Calculated properties

Q: What does the study of a defect (r²SCAN, against HSE06's band edges, with one trapped carrier's self-interaction removed) give for oxygen-site nitrogen in Cu2GaAlO4 (Pbcn)?
A: The defect formation energy E_f (E_F at midgap, most favorable chemical potentials) is 3.00 eV.